2×1-reconstructed silicon (100) surface with each dimer capped by one NH2 and one H, every NH2 at the same end along the row, reaction N-H* + Zr(NMe2)4 → N-Zr(NMe2)3* + HNMe2 (first ligand exchange), computational cell spanning 1.18 nm^2 by r²SCAN+rVV10 => final length of the Zr-N bond formed in the reaction 2.07 Å
amorphous Si3N4 with 4.3 NH2 and 4.3 NH per nm², reaction N-H* + ZrCp(NMe2)3 → N-Zr(C5H5)(NMe2)2* + HNMe2 (ZrCp(NMe2)3 = (cyclopentadienyl)tris(dimethylamido)zirconium), 1.16 nm² cell by r²SCAN+rVV10 (remark: its edge-sharing tetrahedra may be unusually reactive; one patch of a glass that a learned potential made; the slab has a lower form) => Zr-N distance of the bond formed in the reaction, in the product geometry 2.11 Å